Simulation summary

crystal  symmetry  system  theory  remark  result  lab value
MgZn6Se7  R3m  -  GGA-PBE  -  cell parameter a 4.080 Å; lattice parameter c 70.08 Å; ρ 4.780 g/cm³; mean distance to the closest neighbouring atom 2.489 Å; minimum first-shell distance around Se 2.481 Å; longest Se–X distance (X = first-shell neighbor) 2.600 Å  -
cubic cerium monotelluride (CeTe)  Fm-3m  -1.5% (001) biaxial strain  GGA-PBEsol  -  density of states within about 0.2 eV of the Fermi energy 3.588 states/eV per atom; mean Fermi speed 1.042 10⁵ m/s; spin polarisation near the Fermi level 69.96 %; largest atomic spin magnetic moment 0.690 Bohr magnetons; E_strain 7.571 meV per atom; ⟨σ_∥⟩ (tension positive) -2.904 GPa  unstrained CeTe (NaCl structure, Fm-3m): ordered moment 0.2 μB (for Ce)
monoclinic K2SnGeCl6  Pm  +0.75% (100) biaxial strain  r2SCAN meta-GGA  -  electron effective mass m* 1.77 mₑ  -
tetragonal W2MoGe3Si3  I4mm  +2% (001) biaxial strain  revTPSS  doubtful: the average over energy may be far from the value at the Fermi level itself, and can even change the other way  density of states within about 0.2 eV of the Fermi energy 0.133 states/eV per atom  -
orthorhombic MoNi3  Pmmn  shear strain of +2.25% between the [010] and [001] directions  GGA-PBEsol  -  computed electronic band gap 0.00 eV  -
orthorhombic Nd2FeCo17Si8  Fmmm  -  GGA-PBE  -  cell parameter a 10.93 Å; cell length b 10.95 Å; lattice parameter c 11.45 Å  -
monoclinic ZrMo3Te8  Pm  at 2 GPa  vdW-DF-cx  -  density of states within about 0.4 eV of the Fermi energy 0.492 states/eV per atom  -
tetragonal perovskite lead titanate  -  -  GW (G₀W₀@PBE)  -  computed direct band gap 4.441 eV  -